DFT results

According to LAK ΔSCF on r²SCAN geometries, an In atom (with a share of the trapped electrons; neighbours O at 2.04, 2.14, 2.32 and 2.46 Å; nearest metal In at 2.84 Å; 3.39 Å from the defect) at interstitial H (charge -1; as a hydroxyl; nearest metals Ga at 2.3 Å, Ga at 2.3 Å, Zn at 2.4 Å, Zn at 2.5 Å and In at 3.2 Å) in non-crystalline InGaZnO<sub>4</sub> formed by cooling at 270 kelvin per picosecond (remark: not checked against measurements; a learned potential made the glass; metals trap two of the electrons, and in HSE06 such forms are almost never as stable as charge +1; includes a lasting rearrangement of the glass; without the cell's charged background, about 0.2 eV higher per unit of positive charge) has an In 3d binding energy relative to the average for indium in the defect-free film of -0.42 eV. According to LAK ΔSCF on r²SCAN geometries, an In atom (neighbours O at 2.04, 2.07, 2.07 and 2.12 Å; nearest metal Zn at 3.23 Å; 2.21 Å from the defect) at an O vacancy (charge +2; the missing O was bonded to 3 In and 1 Zn; nearest metals In at 2.2 Å, In at 2.6 Å, Zn at 2.7 Å, In at 2.7 Å and In at 3.3 Å) in amorphous In-Ga-Zn oxide (In:Ga:Zn = 2:1:1) (remark: not checked against measurements; a learned potential made the glass; includes a lasting rearrangement of the glass; without the cell's charged background, about 0.2 eV higher per unit of positive charge) has an In 3d binding energy relative to the average for indium in the defect-free film of 0.54 eV. According to r²SCAN ΔSCF, an In atom (with a share of the trapped electrons; neighbours O at 2.10, 2.17, 2.20 and 2.47 Å; nearest metal In at 2.86 Å; 2.66 Å from the defect) at interstitial H (charge -1; as a hydroxyl; nearest metals Ga at 2.4 Å, Ga at 2.5 Å, In at 2.7 Å, Ga at 2.8 Å and In at 3.0 Å) in amorphous In-Ga oxide (In:Ga = 3:1) (remark: not checked against measurements; a learned potential made the glass; it may ionize in a larger cell; metals trap two of the electrons, and in HSE06 such forms are almost never as stable as charge +1; includes a lasting rearrangement of the glass; without the cell's charged background, about 0.2 eV higher per unit of positive charge) has an In 3d binding energy relative to the average for indium in the defect-free film of -0.48 eV. According to r²SCAN ΔSCF, an In atom (neighbours O at 2.03, 2.05, 2.05 and 2.09 Å; nearest metal In at 3.27 Å; 2.46 Å from the defect) at an O vacancy (charge +2; the missing O was bonded to 2 In and 1 Ga; nearest metals In at 2.2 Å, Ga at 2.5 Å, In at 2.5 Å, Zn at 3.4 Å and In at 3.9 Å) in amorphous multicomponent oxide with In, Ga and Zn cations in a mole ratio of 1:1:2 (remark: not checked against measurements; a learned potential made the glass; includes a lasting rearrangement of the glass; without the cell's charged background, about 0.2 eV higher per unit of positive charge) has an In 3d binding energy relative to the average for indium in the defect-free film of -0.23 eV. At the LAK ΔSCF on r²SCAN geometries level, an In atom (neighbours O at 2.06, 2.07, 2.10 and 2.15 Å; H at 1.87 Å; nearest metal In at 3.32 Å; 1.87 Å from the defect) at an O vacancy holding one H (charge -1; as H on metal; the missing O was bonded to 3 In and 1 Ga; nearest metals Ga at 1.6 Å, In at 1.7 Å, In at 2.3 Å, In at 2.5 Å and Ga at 3.7 Å) in amorphous multicomponent oxide with In, Ga and Zn cations in a mole ratio of 3:2:1 (remark: not checked against measurements; a learned potential made the glass; it may ionize in a larger cell; metals trap two of the electrons, and in HSE06 such forms are almost never as stable as charge +1; without the cell's charged background, about 0.2 eV higher per unit of positive charge) shows an In 3d binding energy relative to the average for indium in the defect-free film of -0.08 eV. At the HSE06 ΔSCF on r²SCAN geometries level, an In atom (with a share of the trapped electrons; neighbours O at 2.19, 2.30, 2.31, 2.38 and 2.53 Å; nearest metal In at 3.03 Å; 1.86 Å from the defect) at an O vacancy (charge 0; the missing O was bonded to 4 In; nearest metals In at 1.9 Å, In at 2.1 Å, In at 2.2 Å, In at 2.6 Å and In at 3.6 Å) in a-InGaO (In:Ga = 2:1) (remark: not checked against measurements; a learned potential made the glass; it may ionize in a larger cell) shows an In 3d binding energy relative to the average for indium in the defect-free film of -0.53 eV. At the LAK ΔSCF on r²SCAN geometries level, an In atom (neighbours O at 2.06, 2.10, 2.11, 2.12 and 2.29 Å; nearest metal Ga at 3.06 Å; 2.41 Å from the defect) at an O vacancy (charge +2; the missing O was bonded to 3 In and 1 Zn; nearest metals In at 2.4 Å, In at 2.5 Å, In at 2.6 Å, Zn at 2.8 Å and In at 3.5 Å) in amorphous In-Ga-Zn oxide (In:Ga:Zn = 3:1:2) (remark: not checked against measurements; a learned potential made the glass; without the cell's charged background, about 0.2 eV higher per unit of positive charge) shows an In 3d binding energy relative to the average for indium in the defect-free film of -0.04 eV. At the LAK ΔSCF on r²SCAN geometries level, an In atom (with a share of the trapped electrons; neighbours O at 2.07, 2.22, 2.23 and 2.27 Å; nearest metal Zn at 2.80 Å; 3.29 Å from the defect) at interstitial H (charge -1; as a hydroxyl; nearest metals In at 2.6 Å, In at 2.7 Å, In at 2.7 Å, Zn at 2.9 Å and Zn at 3.1 Å) in a-InZnO (In:Zn = 1:1) (remark: not checked against measurements; a learned potential made the glass; metals trap two of the electrons, and in HSE06 such forms are almost never as stable as charge +1; includes a lasting rearrangement of the glass; without the cell's charged background, about 0.2 eV higher per unit of positive charge) shows an In 3d binding energy relative to the average for indium in the defect-free film of -0.11 eV. According to HSE06 ΔSCF, an In atom (bonded to 2 O at 2.07 to 2.10 Å and 2 As at 2.65 to 2.67 Å; 0.5 Å into the In0.5Ga0.5As from the interface) in a stack of Al<sub>2</sub>O<sub>3</sub> on the cation-terminated In<sub>0.5</sub>Ga<sub>0.5</sub>As(001) surface (remark: atoms' shifts narrowly missed their lab check; one small model of the interface; the alloy is an ordered stand-in) has an In 3d binding energy shift relative to the average inside the In<sub>0.5</sub>Ga<sub>0.5</sub>As layer of 0.42 eV. At the r²SCAN ΔSCF level, an In atom (with a share of the trapped electrons; neighbours O at 2.10, 2.11, 2.21 and 2.32 Å; nearest metal In at 2.96 Å; 1.51 Å from the defect) at an O vacancy (charge 0; the missing O was bonded to 3 In; nearest metals In at 1.5 Å, In at 2.0 Å, In at 2.3 Å, In at 3.4 Å and In at 3.6 Å) in In<sub>2</sub>O<sub>3</sub> in the amorphous phase (remark: not checked against measurements; a learned potential made the glass; it may ionize in a larger cell) shows an In 3d binding energy relative to the average for indium in the defect-free film of -0.51 eV. At the r²SCAN ΔSCF level, an In atom (with a share of the trapped electrons; neighbours O at 2.10, 2.18, 2.23 and 2.26 Å; nearest metal In at 2.79 Å; 2.48 Å from the defect) at interstitial H (charge -1; as a hydroxyl; nearest metals In at 2.5 Å, Zn at 2.7 Å, Zn at 2.7 Å, Zn at 2.7 Å and Zn at 2.7 Å) in amorphous multicomponent oxide with In, Ga and Zn cations in a mole ratio of 1:1:4 (remark: not checked against measurements; a learned potential made the glass; metals trap two of the electrons, and in HSE06 such forms are almost never as stable as charge +1; includes a lasting rearrangement of the glass; without the cell's charged background, about 0.2 eV higher per unit of positive charge) shows an In 3d binding energy relative to the average for indium in the defect-free film of -0.32 eV. According to LAK ΔSCF on r²SCAN geometries, an In atom (with a share of the trapped electrons; neighbours O at 2.16, 2.16, 2.16 and 2.25 Å; nearest metal Zn at 2.87 Å; 1.77 Å from the defect) at an O vacancy (charge 0; the missing O was bonded to 2 In and 2 Zn; nearest metals Zn at 1.7 Å, In at 1.8 Å, In at 2.1 Å, Zn at 2.9 Å and Zn at 3.5 Å) in a-InZnO (In:Zn = 1:2) (remark: not checked against measurements; a learned potential made the glass; it may ionize in a larger cell) has an In 3d binding energy relative to the average for indium in the defect-free film of -0.60 eV. According to LAK ΔSCF on r²SCAN geometries, an In atom (neighbours O at 2.03, 2.08, 2.19, 2.46, 2.48 and 2.50 Å; nearest metal Ga at 3.16 Å) in amorphous multicomponent oxide with In, Ga and Zn cations in a mole ratio of 1:3:6 (melt-quench model no. 4, without defects) (remark: not checked against measurements; a learned potential made the glass) has an In 3d binding energy relative to the average for indium in the defect-free film of 0.43 eV. At the r²SCAN ΔSCF level, an In atom (with a share of the trapped electrons; neighbours O at 2.11, 2.15, 2.17 and 2.31 Å; nearest metal In at 2.97 Å; 2.84 Å from the defect) at interstitial H (charge -1; as a hydroxyl; nearest metals In at 2.4 Å, Zn at 2.6 Å, In at 2.8 Å, In at 2.8 Å and In at 3.1 Å) in amorphous In-Ga-Zn oxide (In:Ga:Zn = 4:1:1) (remark: not checked against measurements; a learned potential made the glass; metals trap two of the electrons, and in HSE06 such forms are almost never as stable as charge +1; includes a lasting rearrangement of the glass; without the cell's charged background, about 0.2 eV higher per unit of positive charge) shows an In 3d binding energy relative to the average for indium in the defect-free film of -0.38 eV. At the HSE06 ΔSCF on r²SCAN geometries level, an In atom (neighbours O at 2.07, 2.08, 2.11, 2.20, 2.27 and 2.35 Å; nearest metal In at 3.03 Å; 3.05 Å from the defect) at interstitial H (charge +1; as a hydroxyl; nearest metals In at 2.7 Å, In at 2.8 Å, In at 2.9 Å, In at 2.9 Å and In at 3.0 Å) in amorphous In-Ga-Zn oxide (In:Ga:Zn = 2:3:1) (remark: not checked against measurements; a learned potential made the glass; without the cell's charged background, about 0.2 eV higher per unit of positive charge) shows an In 3d binding energy relative to the average for indium in the defect-free film of 0.07 eV. According to r²SCAN ΔSCF, an In atom (with a share of the trapped electrons; neighbours O at 2.12, 2.13 and 2.28 Å; nearest metal Zn at 2.59 Å; 2.67 Å from the defect) at interstitial H (charge -1; as a hydroxyl; nearest metals In at 2.6 Å, Zn at 2.6 Å, In at 2.7 Å, Zn at 2.7 Å and In at 2.8 Å) in amorphous In-Ga-Zn oxide (In:Ga:Zn = 5:1:6) (remark: not checked against measurements; a learned potential made the glass; the structure isn't a minimum in HSE06; it may ionize in a larger cell; metals trap two of the electrons, and in HSE06 such forms are almost never as stable as charge +1; without the cell's charged background, about 0.2 eV higher per unit of positive charge) has an In 3d binding energy relative to the average for indium in the defect-free film of -0.35 eV.